{"compound": "Li2LaAcF8", "space_group": "I-4", "method": "r2SCAN shifted to the HSE06 gap", "n(0)": 1.49, "ε_inf": 2.22, "optical constant n at 589 nm": 1.50, "long-wavelength birefringence": 0.018, "birefringence value (Δn) at λ = 589 nm": 0.019, "V_d": 100}
{"compound": "PtN2S2", "space_group": "C2/m, no. 12", "method": "r2SCAN+rVV10 shifted to the HSE06 gap", "n(0)": 2.64, "ε_inf": 6.96, "optical constant n at 589 nm": 3.03, "long-wavelength birefringence": 0.554, "birefringence value (Δn) at λ = 589 nm": 0.831, "V_d": 3.8}
{"compound": "KLiBeS2", "space_group": "I-4m2, no. 119", "method": "r2SCAN shifted to the HSE06 gap", "n(0)": 2.01, "ε_inf": 4.03, "optical constant n at 589 nm": 2.06, "long-wavelength birefringence": 0.036, "birefringence value (Δn) at λ = 589 nm": 0.041, "V_d": 27}
{"compound": "RbGaGeSe3", "space_group": "Cmcm, no. 63", "method": "r2SCAN+rVV10 shifted to the HSE06 gap", "n(0)": 2.95, "ε_inf": 8.68, "optical constant n at 589 nm": 2.84, "long-wavelength birefringence": 0.854, "birefringence value (Δn) at λ = 589 nm": 0.371, "direct absorption edge (α = 1 μm⁻¹) [eV]": 1.39}
{"compound": "Rb2WBr4Cl2", "space_group": "C2/m, no. 12", "method": "r2SCAN+U+rVV10 shifted to the HSE06 gap", "n(0)": 2.00, "ε_inf": 3.99, "optical constant n at 589 nm": 2.16, "long-wavelength birefringence": 0.025, "birefringence value (Δn) at λ = 589 nm": 0.102, "direct absorption edge (α = 1 μm⁻¹) [eV]": 1.53}
{"compound": "LiCl·H2O", "space_group": "Cmcm", "method": "r2SCAN shifted to the HSE06 gap", "n(0)": 1.61, "ε_inf": 2.59, "optical constant n at 589 nm": 1.63, "long-wavelength birefringence": 0.029, "birefringence value (Δn) at λ = 589 nm": 0.029, "V_d": 56, "lab value": "LiCl(H2O) (tetragonal, P42/nmc): refractive index 1.63 (at 589 nm)"}
{"compound": "SrPbU2O8", "space_group": "R-3m", "method": "r2SCAN shifted to the HSE06 gap", "n(0)": 2.39, "ε_inf": 5.71, "optical constant n at 589 nm": 2.52, "long-wavelength birefringence": 0.004, "birefringence value (Δn) at λ = 589 nm": 0.053, "V_d": 13}
{"compound": "CsKTeF6", "space_group": "P3", "method": "r2SCAN shifted to the HSE06 gap", "n(0)": 1.53, "ε_inf": 2.33, "optical constant n at 589 nm": 1.54, "long-wavelength birefringence": 0.069, "birefringence value (Δn) at λ = 589 nm": 0.075, "V_d": 45}
{"compound": "Cs2AcScTe4", "space_group": "P2/m, no. 10", "method": "r2SCAN+rVV10 shifted to the HSE06 gap", "n(0)": 2.47, "ε_inf": 6.12, "optical constant n at 589 nm": 2.86, "long-wavelength birefringence": 0.142, "birefringence value (Δn) at λ = 589 nm": 0.320, "direct absorption edge (α = 1 μm⁻¹) [eV]": 2.35}
{"compound": "Cs4Ca3InBr12", "space_group": "Im-3m", "method": "r2SCAN+rVV10 shifted to the HSE06 gap", "n(0)": 1.92, "ε_inf": 3.68, "optical constant n at 589 nm": 1.83, "direct absorption edge (α = 1 μm⁻¹) [eV]": 0.97, "calculated energy difference ΔE (absorption onset minus band gap) [eV]": 0.20, "direct absorption edge (α = 10 μm⁻¹) [eV]": 0.97}
{"compound": "ordered Cs1.5Rb0.5AuH3", "space_group": "P-3m1, no. 164", "method": "r2SCAN+rVV10 shifted to the HSE06 gap", "n(0)": 1.91, "ε_inf": 3.63, "optical constant n at 589 nm": 2.00, "long-wavelength birefringence": 0.099, "birefringence value (Δn) at λ = 589 nm": 0.127, "V_d": 12}
{"compound": "Ra4NiRe2O12", "space_group": "R-3m, no. 166", "method": "r2SCAN+U shifted to the HSE06 gap", "n(0)": 2.28, "ε_inf": 5.20, "optical constant n at 589 nm": 2.39, "long-wavelength birefringence": 0.037, "birefringence value (Δn) at λ = 589 nm": 0.036, "V_d": 14}